Calculated properties

Task: estimate the DFT (PBEsol) result for BaHBr2 (No. 10) (remark: doubtful).
Answer: me* 0.52 m_0

Task: estimate the rVV10 result for a sheet of KPb2C2O6F (P63/mmc) (2 layers).
Answer: me* 0.96 m_0

Task: estimate the DFT (r2SCAN) result for K2SeSO8 (No. 1).
Answer: me* 2.93 m_0

Q: What does DFT (r2SCAN) give for AlNbO4 (I41md)?
A: The me* is 2.00 m_0.

Q: What does DFT (PBEsol) give for chalcopyrite CdSiAs2 (No. 122)?
A: The me* is 0.05 m_0.

Q: What does MS-PBEl give for InAl3As2Sb2 (No. 160)?
A: The me* is 0.09 m_0.

Q: What does rVV10 give for a sheet of ScSiSe3 (R-3) (4 layers) (remark: doubtful: the result may have an error that comes from the set-up or the analysis)?
A: The me* is 0.69 m_0.

Task: estimate the SCAN result for Li2AgVS3Se (Cm) (remark: doubtful).
Answer: me* 2.74 m_0

Q: What does DFT (PBEsol) give for MgPb7SeS7 (No. 8)?
A: The me* is 0.20 m_0.

Task: estimate the DFT (PBEsol) result for RbHgF2Br (No. 11).
Answer: me* 0.62 m_0

Task: estimate the DFT (LDA) result for the potassium iridium selenide KIrSe2 (No. 166).
Answer: me* 0.29 m_0

Task: estimate the DFT (PBEsol) result for Li2GeO3 (Imm2).
Answer: me* 0.47 m_0